With optB88-vdW, we obtain for substitutional Sn on the Sb site (Sn(Sb)) (site 1 of 2) in GaAl4As3Sb2 in Cm (1 in 6) (remark: doubtful) a net magnetic moment of the simulation cell (spin only) of 0.479 μ_B and a highest spin moment of any atom of 0.103 μ_B. With DFT-PBEsol, we obtain for Mg3ZnS3O in Amm2 a ρ of 3.198 g/cm^3, a mean nearest-neighbor separation of 2.147 Å, a cell length a of 3.634 Å, a b-axis lattice constant of 9.047 Å, a c lattice constant of 7.912 Å and an average distance between O and its 6 nearest neighbours of 2.459 Å. Calculations on the neutral Sn vacancy (V(Sn)) in intermetallic Na2HgSn in F-43m (32-atom cell) with DFT-PBEsol yield a mean outward NN displacement Δr around the defect of -0.278 Å and a largest atomic shift in the host crystal of 0.616 Å. Calculations on MoFe in Cmme with DFT-PBEsol yield a volume of 13.3 Å³/atom. Calculations on the WC-type NbN (11-20) surface (13.2 Å film) with PW91 yield a work function of 4.12 eV. Experimentally, NbN (phase not stated) has a work function of 3.92 eV. With DFT-PBEsol, we obtain for a (10-10)-oriented slab of intermetallic MnBi (about 11 Å thick) a work function of 4.31 eV. With DFT-r2SCAN, we obtain for TaNb2V3N6 in Amm2 a formation energy of -1.28 eV/atom. Calculations on double perovskite Ba2MgWO6 in Fm-3m with PET-MAD-S 1.6 (machine-learned potential) yield a Hill shear modulus of 83.18 GPa, a VRH Young's modulus of 205.2 GPa, an elastic modulus C11 of 214.8 GPa, an elastic modulus C12 of 85.17 GPa and an elastic modulus C44 of 98.26 GPa.